Simulation summary

Within r²SCAN, a Ba-on-C substitution in 3C-SiC (space group F-43m, cubic) (charge +4) is found to have a distance from Ba to Si (the 4 nearest Si) of 2.73 Å and a stretching force constant between Ba and Si (the 4 nearest Si) of 7.7 eV/Å².